Computed values

According to HSE06, near-interface Sn_Ga plus F in an a-Al₂O₃/a-InGaZnO₄ stack (0.6 angstroms inside the InGaZnO₄ (amorphous) from interface 1) (remark: one site in one model; not checked against measurements) has a binding energy (positive if bound) relative to a free F atom (Fermi level at mid-gap of amorphous InGaZnO4) of 1.29 eV and a binding energy (positive if bound) relative to a free F atom (Fermi level at the CBM of amorphous InGaZnO4) of 2.60 eV.

According to HSE06, (Al_Ga + F) near the a-SiO₂/a-InGaZnO₄ interface (model 2) (2.3 angstroms inside the InGaZnO₄ (amorphous) from interface 1) (remark: one site in one model; the passivant doesn't stay bonded at the defect; not checked against measurements) has a binding energy (positive if bound) relative to a free F atom (charge 0 before and after) of 1.51 eV, a binding energy (positive if bound) relative to a free F atom (Fermi level at mid-gap of amorphous InGaZnO4) of 2.55 eV and a binding energy (positive if bound) relative to a free F atom (Fermi level at the CBM of amorphous InGaZnO4) of 3.86 eV.